Si₃GeSn₂ (#44) was studied in PET-OMat-S (machine-learned potential), where its V/N equals 25.6 Å^3/atom.

Within DFT (PBE), CaMg₂AsN (#12) is found to have a V/N of 21.7 Å^3/atom.

HfSiC₂ (#156) was studied in r2SCAN meta-GGA, where its theoretical minimum direct energy gap equals 1.214 eV.

A (001)-oriented film of NiO (nickelous oxide) (around 10 angstroms thick, outermost nickel swapped out for copper) was studied in DFT (PBEsol), where its WF equals 4.39 eV.

Within PBE+D3(BJ), a nanosheet of NbMoWS₆ (#1) (1-layer-thick film) is found to have an average nearest-neighbour interatomic distance of 2.415 Å, an out-of-plane distance between the outermost atoms of 3.115 Å and a unit cell dimension a of 5.579 Å.

Within HSE06 hybrid DFT, a neutral Pt vacancy defect (VPt) in a sheet of PtS₂ (platinum disulphide) (supercell of 36 atoms at an in-plane biaxial strain of +2%) is found to have an E_vac − E_VBM of 6.26 eV.

Within SCAN, a neutral C vacancy (site 2 of 2) in W2C (P-31m) (27-atom cell) is found to have a DOS within ~0.4 eV of EF of 0.481 states/eV per atom.

Within DFT (PBE), BaSrH3NO6 (P-6) is found to have a V/N of 12.7 Å^3/atom.

A (110)-oriented film of Cs₂PtBr₆ (cesium hexabromoplatinate(IV)) (around 8 angstroms thick, outermost bromine swapped out for iodine) was studied in HSE06 hybrid DFT, where its CBM depth below vacuum equals 4.55 eV.

The (100) surface of GeSi3 (Pmn21) (5.9 Å film, hydrogen-capped) was studied in SCAN, where its E_vac − E_VBM equals 5.34 eV.

A sheet of FeBiSbTe4 (R3m) (2 layers) was studied in optB88-vdW, where its WF equals 4.46 eV.

Within PET-OMat-S (machine-learned potential), a (100)-oriented surface of AgCuNiSn (#31) (8.9 Å thick film) (remark: doubtful) is found to have a γ_surf of 0.79 J/m².

A neutral Ti vacancy defect (VTi) in MgTi₂O₄ (#141) (periodic cell with 28 atoms) was studied in r2SCAN meta-GGA, where its DOS within ~0.4 eV of EF equals 0.469 states/eV per atom.

A neutral In-on-Sc antisite in ScZnInO4 (R3m) (under +3% of biaxial strain in the (0001) plane, 28-atom cell) was studied in DFT (PBEsol), where its average outward breathing displacement of the defect's nearest neighbours equals 0.051 Å and its largest displacement of a host atom equals 0.070 Å.

A nanosheet of GeSb₂Se₄ (#160) (1-layer-thick film) was studied in PET-OMAD-S (machine-learned potential) (remark: doubtful: it includes the strain energy of another functional's geometry), where its ΔHf equals -0.22 eV/atom.

A Si atom occupying a N lattice site (SiN) in Ca₂NCl (calcium nitride chloride) (#166) (site fraction 1/7) was studied in DFT (PBEsol), where its unit cell dimension a equals 3.694 Å, its unit cell dimension c equals 19.81 Å, its mean dopant-site bond length (CN = 6) equals 2.737 Å and its relative variation of the volume per atom equals 5.721 %.